## InGaZnO4 in the amorphous state, H atom (neighbours In at 1.79 Å (which has 4 O), Zn at 1.99 Å (4 O); nearest O at 2.77 and 2.79 Å) at interstitial H (charge -1; as H on metal; nearest metals In at 1.8 Å, Zn at 2.0 Å, Ga at 2.9 Å, Ga at 3.0 Å and Ga at 3.2 Å)
LAK on r2SCAN geometries results
remark: such values missed their lab check, which had only other elements; a learned potential made the glass; usually not the lowest form at this charge; includes a lasting rearrangement of the glass
²H quadrupolar coupling constant (C_Q): 0.062 MHz
asymmetry parameter of the nuclear quadrupole interaction: 0.10